Within r2SCAN, wurtzite GaN alloyed with Y at 8.33% of the cation sites ((0001) film, +1% biaxial strain, Ga$_{44}$Y$_4$N$_{48}$ SQS cell, homogeneous polarization switching via the h-BN-like structure) (remark: the same calculation in r2SCAN+rVV10 missed its lab check; real films switch at far lower fields) is found to have a forward-switching intrinsic E$_c$, from the steepest gradient of the energy–polarization path of 37.8 MV/cm and an E$_c$,int from the path's maximum slope, backward direction of 37.9 MV/cm.
Within scalar-relativistic r2SCAN, the isolated neutral Sn–Sn diatomic system (lowest-energy electronic solution found, vs. two non-interacting atoms) (remark: not checked against measurements) is found to have an interatomic potential energy U(r) at r = 0.8 Å of 708.5 eV, an interatomic potential energy U(r) at r = 0.9 Å of 452.7 eV, an interatomic potential energy U(r) at r = 1 Å of 287.8 eV, an interatomic potential energy U(r) at r = 1.1 Å of 182.3 eV, an interatomic potential energy U(r) at r = 1.2 Å of 115.9 eV and an interatomic potential energy U(r) at r = 1.3 Å of 74.34 eV.
A Zn atom (neighbours O at 1.92, 1.94 and 1.96 Å; H at 1.72 Å; nearest metal Zn at 2.87 Å; 1.72 Å from the defect) at an O vacancy holding one H (charge +1; as H on metal; the missing O was bonded to 2 In and 2 Zn; nearest metals Zn at 1.8 Å, Zn at 1.9 Å, In at 2.2 Å, In at 2.6 Å and Ga at 3.4 Å) in In-Ga-Zn oxide (amorphous, 2:1:2 metal atomic ratio) was studied in LAK ΔSCF on r2SCAN geometries (remark: not checked against measurements; a learned potential made the glass; without the cell's charged background, about 0.2 eV higher per unit of positive charge), where its ΔBE(Zn 2p) relative to the Zn mean in the defect-free film equals 0.36 eV.
Within r2SCAN, carbon substituted for silicon at the (011) twin boundary in C54-structured TiSi$_2$ (1 solute atom per 1.13 nm², axes chosen with a < b < c) (remark: not checked against measurements) is found to have a solute segregation energy to the energetically preferred site from a substitutional site in bulk TiSi$_2$ (negative if bound) of -0.54 eV.
Within B2GP-PLYP-D3(BJ)//ωB97X-D3(BJ), the gas-phase dissociative ionization e⁻ + Htriaz → CH3CHNNNHCH(CH3)2⁺ + CH3 + 2 e⁻ (parent molecule: 1,3-diisopropyltriazene) (remark: this method's mean absolute error is over its lab check's limit) is found to have a thermodynamic threshold (T = 0 K) of 9.06 eV.
an unsupported ($\bar{1}$11) nanosheet comprising 6 cationic layers of m-HfO$_2$ (P21/c) (2×1 lateral cell, bare surfaces) was studied in r2SCAN on r2SCAN+rVV10 geometries (remark: not checked against measurements), where its surface formation energy (mean of both faces) equals 1.26 J/m², its ΔE vs. bulk monoclinic (P21/c) equals 285.8 meV per cation and its magnitude of the vacuum-level offset between the two faces equals 0.00 eV.
A Hf$_{Si}$ center in β-Si$_3$N$_4$ (N↑ − N↓ equivalent to 0 μB at q = 0 and 1 μB at q = -1) was studied in HSE06 (remark: such barriers missed their lab check, and real ones can be far lower), where its E$_b$,n (classical, CC diagram, q = 0 before capture) equals 0.02 eV and its Marcus barrier for electron capture in charge state 0 equals 0.00 eV.
NiH (Fm-3m) (r2SCAN structure) was studied in r2SCAN + Boltzmann transport with a constant mean free path (remark: this method missed its lab check), where its weak-field ordinary Hall coefficient at 295 K equals -0.233 ×10⁻¹⁰ m³/C.
Within PBEsol ΔSCF on r2SCAN+rVV10 geometries, a C atom (in C7H9; bonded to H and 2 C, and to Ru of the surface; C-C 1.46 Å, C-surface Ru 2.15 Å) of the adsorbed product of the step Ru(EtCp)2 → Ru(EtCp)* + EtCp* on Ru(0001) with one hcp-bound O atom per four top-layer Ru atoms (2×2 periodicity) (adsorbed at a surface density of 0.99 × 10¹⁴ per cm²) (remark: its lab check passed, but had no case like this; the product may have lower forms) is found to have a C 1s binding energy (referenced to the Fermi level, calibrated to one measured line) of 283.81 eV.
the gas-phase reaction Pt(acac)2 → Pt(acac) + acac (acac: acetylacetonato) was studied in a collision-limit estimate on ωB97M(2)//PBE0-D3(BJ) (remark: not checked against measurements), where its common logarithm of an upper bound on the high-pressure-limit rate constant in s⁻¹ at 200 °C equals -30.5, its common logarithm of an upper bound on the high-pressure-limit rate constant in s⁻¹ at 300 °C equals -21.2 and its common logarithm of an upper bound on the high-pressure-limit rate constant in s⁻¹ at 400 °C equals -14.7.
Within HSE06, Hf on Al's site in θ-Al2O3 (C2/m) (in its lowest form at each charge) (remark: the supercell may bias an open shell's anisotropy; not checked against measurements) is found to have an ε(+1/0) − E$_{VBM}$ at ΔV/V = -1.5% (hydrostatic) of 5.681 eV, an ε(+1/0) − E$_{VBM}$ at ΔV/V = +1.5% (hydrostatic) of 5.646 eV, a defect level E(+1/0) − E$_v$, (001) biaxial strain of -2% of 5.801 eV, a defect level E(+1/0) − E$_v$, (001) biaxial strain of +2% of 5.536 eV, an ε(+1/0) − E$_{VBM}$ under [100] uniaxial stress at -1% strain of 5.686 eV and an ε(+1/0) − E$_{VBM}$ under [100] uniaxial stress at +1% strain of 5.643 eV.
Within optB88-vdW//r2SCAN+rVV10, the reaction Si-H* + Si2H6 → Si-SiH3* + SiH4 on 2×1-reconstructed Si(100) with both atoms of each dimer terminated by one H apiece (in-plane cell area 1.18 nm²) (remark: r2SCAN+rVV10 missed its lab check on barriers) is found to have an E$_a$ from the adsorbed state of 2.27 eV and a saddle-point energy relative to the isolated reactants of 1.81 eV.
gaseous InF3(NCMe) (name: (acetonitrile)trifluoroindium) was studied in binary-encounter-Bethe (BEB) theory on Hartree-Fock orbitals with an ωB97M-V threshold (remark: not checked against measurements; its ionization threshold is unsure), where its maximum total electron ionization cross section σ$_{max}$ equals 11.8 Å² and its position of the maximum in the electron ionisation cross-section equals 107 eV.
Within binary-encounter-Bethe (BEB) theory on Hartree-Fock orbitals with an ωB97M-V threshold, gaseous GaMe2(nBu) (name: butyldimethylgallium) (remark: not checked against measurements) is found to have an electron-impact ionization rate constant (Maxwellian EEDF, T$_e$ = 2 eV) of 4.4e-16 m³/s, an electron-impact ionization rate constant (Maxwellian EEDF, T$_e$ = 3 eV) of 3.6e-15 m³/s, an electron-impact ionization rate constant (Maxwellian EEDF, T$_e$ = 5 eV) of 2.4e-14 m³/s and an electron-impact ionization rate constant (Maxwellian EEDF, T$_e$ = 10 eV) of 1.3e-13 m³/s.
B at the Σ11 (113)[1-10] symmetric tilt grain boundary in fcc Ir (interstitial, 8.16 solute atoms per nm²) was studied in r2SCAN + Landauer transport (remark: this method missed its lab check on pure metals' clean boundaries; may not be converged), where its added area-specific resistance vs. the undoped boundary equals 0.149 fΩ m², its resistance–area product (RA) equals 0.433 fΩ m², its electron reflection coefficient R (mean) equals 46.9 % and its Landauer conductance per unit area equals 1.082 ×10¹⁵ S/m².
Within RPBE, Ir_5 cluster on the clean TaC(100) surface (lowest-energy structure found, unreacted with the surface) (remark: the same calculation in r2SCAN+rVV10 missed its lab check; a larger cell may hold a lower, longer shape) is found to have an E$_b$ = [n E$_{adatom}$/slab − E$_{cluster}$/slab − (n − 1) E$_{slab}$]/n of 0.69 eV, a dissociation energy for loss of one atom as an isolated adatom of 0.97 eV, an E$_{form}$ per atom (vs. bulk metal) of 0.85 eV, a per-atom atomisation energy of the adsorbed cluster into gas-phase atoms, leaving the clean slab of 5.68 eV and a fragmentation energy, N → 3 + 2 atoms, both fragments adsorbed of 0.86 eV.
gaseous GeCl3Br⁻ (doublet, anion of: bromotrichlorogermane) was studied in ωB97X-D3(BJ), where its Hirshfeld atomic charge of Ge equals 0.22 e, its minimum Hirshfeld atomic charge q(Cl) equals -0.33 e, its most positive chlorine Hirshfeld atomic charge equals -0.26 e, its Hirshfeld atomic charge of Br equals -0.36 e, its Hirshfeld atomic spin population of germanium equals 0.36 and its lowest Hirshfeld spin population (N$_α$ − N$_β$) on one Cl atom equals 0.07.
Within LAK on r2SCAN geometries, an O atom (bonded to 3 In and 1 Zn at 2.03 to 2.31 Å) in In-Ga-Zn oxide (amorphous, 4:1:1 metal atomic ratio) (defect-free, melt-quenched sample 2) (remark: such values missed their lab check; a learned potential made the glass) is found to have a ¹⁷O quadrupolar coupling constant C_Q of 2.64 MHz.
Within r2SCAN, wurtzite Al$_{0.75}$Sc$_{0.25}$N alloyed with La at 8.33% of the cation sites ((0001) film, ε$_{xx}$ = ε$_{yy}$ = +2%, single SQS cell (Al$_{32}$Sc$_{12}$La$_4$N$_{48}$), single ferroelectric domain) (remark: not checked against measurements) is found to have a second-order elastic constant C11 of 251 GPa, a second-order elastic constant C12 of 120 GPa, a second-order elastic constant C13 of 115 GPa, a second-order elastic constant C33 of 200 GPa and a second-order elastic constant C44 of 93 GPa.
Within ωB97M-V/SMD//B3LYP-D4, the second transition state in the aqueous cleavage of the B-O bond of B(OH)2-OSi(OH)3 (a cluster model of borosilicate glass) by NH2OH (by its O) (3 further explicit waters, etchant at 1 mol/L, associative path; at this point: H transfer) is found to have a WBI of the B–O bond to the leaving group of 0.58, a charge of the central B in Knizia's intrinsic atomic orbital scheme of 0.88 e and an IAO atomic charge on the departing O atom of -0.81 e.
A vacancy of Si in HfSiO4 (I41/amd) (net spin 1 μB at charge -1 and 2 μB at charge -2, in a metastable form at charge -1) was studied in DD-r2SCAN (remark: may be a broken-symmetry spin state; one charge is never the lowest (negative U); the spin is unsure), where its configuration coordinate displacement ΔQ for the -1/-2 transition equals 4.03 amu^½ Å and its ΔR$_{max}$ between charge states -1 and -2 equals 0.20 angstrom.
the gas-phase silylation reaction MoOF$_4$ + Si$_2$H$_6$ → MoO(SiH$_3$)F$_3$ + SiH$_3$F was studied in ωB97X-D3(BJ), where its length of the new molybdenum–silicon bond in the first reaction product equals 2.55 angstrom, its Mayer bond order of the first product's new molybdenum–silicon bond equals 0.92, its Hirshfeld charge of Mo in the first product equals 0.92 e, its r(Si–F) for the bond formed in the second product equals 1.61 angstrom, its Si-F Mayer BO (bond formed, product 2) equals 1.06 and its Hirshfeld charge at the Si center of the second product equals 0.43 e.
Within r2SCAN, an O atom (bonded to 3 Ga; 3.71 Å from the defect) at interstitial H (charge -1; as a hydroxyl; nearest metals Ga at 2.4 Å, Zn at 2.5 Å, Zn at 2.5 Å, Ga at 2.8 Å and In at 3.0 Å) in amorphous In-Ga-Zn oxide (In:Ga:Zn = 1:4:1) (remark: such values missed their lab check; a learned potential made the glass; it may ionize in a larger cell; metals trap two of the electrons, and in HSE06 such forms are almost never as stable as charge +1) is found to have a ¹⁷O quadrupolar coupling constant C_Q of 4.83 MHz and a quadrupolar asymmetry parameter η$_Q$ of 0.43.
Within B3LYP-D4/C-PCM, the fourth transition state in the aqueous cleavage of the Si-N bond of Si(NH2)F2-N(SiH3)2 (a cluster model of silicon nitride) by HF with H3O⁺ (3 further explicit waters, etchant at 1 mol/L, its parts already together, associative path; at this point: H transfer) is found to have an internuclear distance of the scissile Si–N bond to the leaving group of 1.990 angstrom and an abs(ν$_{imag}$) of 345 cm^-1.